tetragonal Na12Ti2SiS12 [P-421c]; DFT-LDA; magnetic moment per atom: 0.00 μ_B/atom
hexagonal NaC4N3 [P6322]; DFT (r2SCAN); magnetic moment per atom: 0.00 μ_B/atom
orthorhombic SrZnAsP [Imm2]; r2SCAN+rVV10; magnetic moment per atom: 0.00 μ_B/atom
tetragonal Li2Hg3PbBi4 [P4/mmm]; r2SCAN+rVV10; magnetic moment per atom: 0.00 μ_B/atom
hexagonal AcZn3N3 [P63/m]; hybrid DFT (HSE06); magnetic moment per atom: 0.00 μ_B/atom
trigonal SrBi2O6 [P-31m]; DFT (r2SCAN); magnetic moment per atom: 0.00 μ_B/atom
FeOCl-type HfNCl; HSE06+D3; magnetic moment per atom: 0.00 μ_B/atom
orthorhombic KTi3Bi3Te [Fmm2]; DFT (r2SCAN); magnetic moment per atom: 0.00 μ_B/atom